With rigid-ion Morse (force field), we obtain for MgZnO₂ (C2/c, no. 15) an energy relative to the ordered C2/m structure of -0.001 meV/atom.